Task: estimate the r2SCAN result for an O atom (neighbours Ga at 1.85 Å (which has 4 O), Ga at 1.88 Å (4 O), Zn at 2.05 Å (5 O); 2.61 Å from the defect) at interstitial H (charge -1; as H on metal; nearest metals Ga at 1.7 Å, Ga at 2.0 Å, Zn at 2.9 Å, Ga at 2.9 Å and Ga at 3.4 Å) in amorphous InGaZnO4 of low density (5.53 g/cm³) (remark: not checked against measurements; a learned potential made the glass; usually not the lowest form at this charge; includes a lasting rearrangement of the glass; without the cell's charged background, about 0.2 eV higher per unit of positive charge; with the core hole its sign may differ).
Answer: O 1s binding energy shift in the initial-state approximation, relative to the O mean in the pristine film -0.30 eV and initial-state O 1s core-level binding energy shift relative to the same atom in the defect-free structure -0.73 eV

Q: What does ωB97M-V//ωB97X-D3(BJ) give for gaseous NbCl5(OH2) (name: aquapentachloroniobium)?
A: The Nb 4d character of the excess-electron orbital in the relaxed anion is 67 %, the Cl 3p character of the excess-electron orbital in the relaxed anion is 26 %, the proportion of the added electron's orbital lying outside the occupied shells of the free atoms at the optimized anion geometry is 7 % and the √⟨r²⟩ of the excess-electron orbital at the anion's equilibrium structure is 1.6 Å.

Task: estimate the r2SCAN+rVV10 result for dichlorobis(cyclopentadienyl)hafnium adsorbed on a full inhibitor layer of aniline (bound by aniline → C6H6N* + ½ H2; 1.9 per nm²), less one molecule per cell, on clean Ru(0001) (1.57 nm² cell).
Answer: nearest-neighbor distance from the molecule's Hf to surface Ru 3.10 Å, nearest-neighbor distance from the molecule's Cl to surface Ru 2.43 Å, precursor Hf height relative to the top of the undisturbed layer (highest heavy atom) 0.8 Å and net molecular charge in the adsorbed state (Bader partitioning) -0.22 e

Q: What does r2SCAN-D4//PBE0-D3(BJ) give for the gas-phase reaction GaCpCl2 → GaCpCl + Cl (remark: not checked against measurements)?
A: The bond-breaking enthalpy at 298 K is 405.9 kJ/mol.

Task: estimate the optB88-vdW//r2SCAN+rVV10 result for the reaction RuO4 → RuO3* + O* at a full inhibitor layer of diethyl sulfide (bound by Et2S → C4H9S* + ½ H2; 2.7 per nm²) on bare Cu(111) (1.48 nm² cell) (remark: not checked against measurements; from a constrained structure, not a true saddle; the inhibitors move aside, over an unknown barrier).
Answer: transition-state energy referenced to the reactants at infinite separation -2.04 eV, activation barrier relative to the adsorbed state 0.71 eV and transition-state energy difference between the inhibited and uninhibited surfaces (inhibited − uninhibited, each at its best site) -0.14 eV

Task: estimate the HSE06 result for the C interstitial (C_i) in tetragonal PbTiO3 (No. 99) (remark: a lower state may be missing; this method missed its lab check).
Answer: maximum stable charge state, q_max 4 e and q_min (lowest stable charge state) -2 e

Q: What does transition-state theory on ωB97M-V//r2SCAN+rVV10 give for the reaction Ru(tmm)(CO)3 → Ru(tmm)(CO)2* + CO (Ru(tmm)(CO)3 = tricarbonyl(trimethylenemethane)ruthenium) at a full inhibitor layer of ethanol (bound by EtOH + OH* → C2H5O* + H2O; 4.1 per nm²), less one molecule per cell, on amorphous TiO2 with 4.1 OH per nm² (1.46 nm² cell, gas at 10 Pa) (remark: not checked against measurements; an unconfirmed saddle; one patch of a glass that a learned potential made; with estimated vibrations)?
A: The log10 of the net rate per site in s⁻¹ at 150 °C, ignoring competing reactions is -11.2, the log10 of the net rate per site in s⁻¹ at 250 °C, ignoring competing reactions is -9.3 and the log10 of the net rate per site in s⁻¹ at 350 °C, ignoring competing reactions is -7.9.

Task: estimate the DD-r2SCAN result for a F–Al defect pair (F_O–Al_Hf) in ordered Hf0.5Zr0.5O2 (No. 7) (an ordered alloy, in its lowest form at each charge) (remark: not checked against measurements).
Answer: (-/0) acceptor level above the valence band 5.85 eV, pressure coefficient of the energy separation from the VBM up to the (0/-1) level 19 meV/GPa and pressure coefficient of E_C − ε(0/-1) -6 meV/GPa

Q: What does rev-vdW-DF2 give for RuO4 adsorbed on Al-terminated RuAl(100) precovered with 2.8 CH3 per nm² (1.07 nm² cell) (remark: the surface itself rearranges)?
A: The net Bader charge of the adsorbate is -5.30 e, the ΔΦ_ads is 0.16 eV and the wavenumber of the stiffest harmonic adsorbate mode is 561 cm^-1.

Q: What does ωB97M-V//ωB97X-D3(BJ) give for the homogeneous gas reaction in which TiF4 and SiCl4 swap ligands to yield TiClF3 and SiCl3F (remark: not checked against measurements)?
A: The enthalpy of activation at 298 K (singlet pathway, from separated reactants) is 76.0 kJ/mol.

Task: estimate the r2SCAN+rVV10 result for an unsupported 8-cation-layer slab model of the (10-10) surface of α-Al2O3 (corundum, R-3c) (indexed on a 4.8 × 4.8 × 13.0 Å cell, bare) (remark: not checked against measurements).
Answer: ⟨d_M–O⟩ for surface μ_2-O 1.76 Å, average Bader charge of 2-fold coordinated surface O -1.63 e, ⟨d_M–O⟩ for surface μ_3-O 1.87 Å and average Bader charge of 3-fold coordinated surface O -1.66 e

Task: estimate the B2GP-PLYP-D3(BJ)//ωB97X-D3(BJ) result for the gas-phase dissociation GeH(NMe2) → GeH + NMe2 (remark: not checked against measurements).
Answer: bond cleavage energy at 0 K 3.40 eV

Q: What does PBE0-D3(BJ)//ωB97X-D3(BJ) give for gaseous Rh(hfac)(CO)2 (name: dicarbonyl(hexafluoroacetylacetonato)rhodium) (remark: not checked against measurements)?
A: The first vertical ionization energy is 9.01 eV, the adiabatic ionisation energy is 8.80 eV, the vertical electron affinity EA_v is 1.45 eV, the EA_adiab is 1.88 eV and the anion vertical detachment energy is 2.22 eV.

Q: What does r2SCAN+rVV10 with PBEsol's Born charges and ε∞ give for a coherent rutile TiO2/GeO2 multilayer with periodic (100) stacking (2 and 1 cation planes in turn, stress-free, space group Pnnm, the ideal rutile cell's axes, single domain at 0 K and fixed strain) (remark: this method missed its lab check; undoped rutile TiO2 comes out much too soft)?
A: The mean zero-frequency dielectric permittivity ε(0) is 68.0, the ε_⊥(ω = 0) normal to the layers is 36.5, the total (electronic + ionic) dielectric constant along a is 36.5, the total (electronic + ionic) dielectric constant along b is 37.1 and the zero-frequency relative permittivity for E ∥ c is 130.

Task: estimate the scalar-relativistic MP2 result for a pair of neutral Si and Ag atoms in vacuum (lowest electronic state found, relative to the separate atoms) (remark: not checked against measurements).
Answer: interaction energy at a separation of 0.5 Å 1227.1 eV, interaction energy at a separation of 0.6 Å 703.3 eV, interaction energy at a separation of 0.7 Å 430.5 eV, interaction energy at a separation of 0.9 Å 166.6 eV, interaction energy at a separation of 1 Å 101.4 eV and interaction energy at a separation of 1.1 Å 62.31 eV

Q: What does r2SCAN give for Ag at the Al position (Ag_Al) in wurtzite AlN (No. 186) (charge -2)?
A: The distance between Ag and its 3 nearest N neighbours is 2.23 Å, the stretching force constant between silver and each of its 3 nearest nitrogen atoms is 5.2 eV/Å², the d(Ag–N) for the 4th nearest N atom is 2.24 Å and the bond-stretching force constant k between Ag and its 4th closest N atom is 4.5 eV/Å².

Q: What does harmonic transition-state theory on rev-vdW-DF2 give for the surface reaction SiI2OCH(CH2N(CH3)2)(CH3)(ads) → dmap(ads) + SiI2(ads) on Ni/Si-terminated NiSi(111) (dmap: 1-dimethylamino-2-propoxide) (remark: this method missed its lab check on barriers)?
A: The log10 k_f(200 °C) in s⁻¹ is 6.7, the log10 k_f(300 °C) in s⁻¹ is 7.7 and the log10 k_f(400 °C) in s⁻¹ is 8.4.

Task: estimate the r2SCAN result for a H–vacancy defect pair (H_i–Vac_Ga) in hexagonal GaN (charge -1, C1 but nearly Cs symmetry, local vibrational mode: the 3rd highest of 4, a bend or wag of H across its bond to N).
Answer: mode frequency (harmonic) 993 cm^-1 and harmonic wavenumber after ¹⁴N → ¹⁵N isotope substitution at an N site 1.03 Å from the defect H atom 990 cm^-1

Q: What does optB88-vdW//rev-vdW-DF2 give for the reaction CH3* → CH2* + H* on Si-terminated HfSi(210) (axes b < c < a) (remark: not checked against measurements)?
A: The reaction energy for separately adsorbed reactants and products is -0.16 eV.

Task: estimate the PBEsol on r2SCAN+rVV10 geometries result for a substrate-free HfO2 film with a thickness of 5 cation layers, cut parallel to the (111) plane of the polar Pca21 crystal (polar axis c, at +3% biaxial strain, bare) (remark: not checked against measurements; includes the effect of the field from its faces' net charge).
Answer: (E_slab − N·E_bulk)/(2A), with E_bulk at the same strain as the slab 1.444 J/m^2 and E_rel (ref. bulk m-phase, P21/c, at zero strain) 552.5 meV per cation

Q: What does LAK give for LaNiZn (No. 189) (r2SCAN structure)?
A: The ρλ along the a axis at constant λ is 20.1 ×10⁻¹⁶ Ω m², the c-axis ρ₀λ figure of merit in the constant-mean-free-path approximation is 10.2 ×10⁻¹⁶ Ω m² and the ρ×λ figure of merit (constant mean free path, from the isotropic average of the conductivity tensor) is 15.2 ×10⁻¹⁶ Ω m².

Task: estimate the ωB97M-V/C-PCM//B3LYP-D4 result for the aqueous cleavage of the Si-Si bond of Si(SiH3)3-SiH3 (a cluster model of silicon) by HF2⁻ (3 further explicit waters, etchant at 1 mol/L, associative path) (remark: this method missed its lab check; the change with temperature is unreliable).
Answer: per-bond log10 TST rate (rate in s⁻¹) for 1 M etchant at T = 80 °C -8.8

Task: estimate the PBEsol result for Ga at the Mo position (Ga_Mo) in tetragonal MoSi2 (remark: not checked against measurements).
Answer: Ω_rel 5.1 Å3, slope of the defect formation energy versus biaxial strain in the (001) plane (tensile positive) -204 meV/% and formation energy change per unit tensile strain under [100] uniaxial stress -76 meV/%

Q: What does PBEsol give for polar orthorhombic (Pca21) HfO2 with Mg on 6.25% of the cation sites and compensating vacancies on 3.12% of the O sites (stress-free, one quasi-random Hf30Mg2O62 cell) (remark: not checked against measurements)?
A: The mean optical dielectric constant is 4.98.

Task: estimate the ωB97M-V//ωB97X-D3(BJ) result for the gas-phase dissociation Ta(allyl)Cl4⁻ → TaCl4⁻ + allyl (remark: not checked against measurements; a ground state's spin is unsure).
Answer: 0 K dissociation energy 2.50 eV

Q: What does RPBE//rev-vdW-DF2 give for the C(CH)CHCHCHCHCH ring adsorbed on Mo(110) (remark: the same calculation in rev-vdW-DF2 missed its lab check)?
A: The formation energy (reference species: CH4(g), H2(g)) is 7.46 eV.

Task: estimate the r2SCAN+rVV10 result for the reaction Si-H + HCl → Si-Cl + H2 of one molecule with one Si-H bond in hydrogenated a-SiC containing 42 atom % H (Si40C44H60 supercell) (at one 1.48 Å bond picked as typical, with the attacked Si bonded to H at 1.48, C at 1.85, C at 1.87 and C at 1.89 Å, and the leaving H to 1 Si) (remark: this method missed its lab check on reaction energies; the glass is a bond-switching model).
Answer: energy of reaction (referenced to the free gas and pristine glass, with the byproduct desorbed to the gas phase, negative when favorable) -0.57 eV

Q: What does ωB97M-V//ωB97X-D3(BJ) give for the gas-phase dissociation Sn(OH)(Me-amd)⁺ → Sn(OH)⁺ + Me-amd (Me-amd: N,N'-dimethylacetamidinato) (remark: not checked against measurements)?
A: The 0 K dissociation energy is 2.73 eV.

Q: What does rev-vdW-DF2 give for the reaction Al(C2H5)3Br* + TiBr3* → Al(C2H5)2Br* + Ti(C2H5)Br3* on Al-terminated γ-TiAl(110) (remark: this method puts whole depositions too far uphill)?
A: The reaction energy for separately adsorbed reactants and products is -0.76 eV.

Task: estimate the rev-vdW-DF2 result for Pt5Al3 (No. 55).
Answer: ΔH_f(298 K), harmonic approximation -0.902 eV/atom

Q: What does r2SCAN+rVV10 give for the ligand transfer O* + TiF4 → O-TiF3* + F*, which hands F to a top Si atom (originally bonded to 4 O) on amorphous SiO2 bearing 1.4 free OH groups per nm² (1.45 nm² cell) (remark: one patch of a glass that a learned potential made; the site is in a strained three-membered ring; the surface is metastable, as it has a lower form)?
A: The ZPVE correction to the activation barrier from the adsorbed state is 0.01 eV, the zero-point energy correction to the transition-state energy, relative to the separated reactants is 0.05 eV, the ZPE correction to the adsorption energy before reaction is 0.03 eV and the zero-point energy correction to the reaction energy, from separated reactants to product is 0.07 eV.

Q: What does HSE06 (partly with r2SCAN force constants) + T-matrix and Boltzmann transport give for Al on B's site in zinc-blende BP (F-43m) (neutral, 1e20 defects/cm³) (remark: the same calculation in r2SCAN missed its lab check)?
A: The mean defect scattering rate of 1.5 THz phonons is 0.050 ns⁻¹, the mean defect scattering rate of 2 THz phonons is 0.17 ns⁻¹, the mean defect scattering rate of 3 THz phonons is 0.98 ns⁻¹, the mean defect scattering rate of 4 THz phonons is 4.4 ns⁻¹, the mean defect scattering rate of 6 THz phonons is 200 ns⁻¹ and the mean defect scattering rate of 8 THz phonons is 140 ns⁻¹.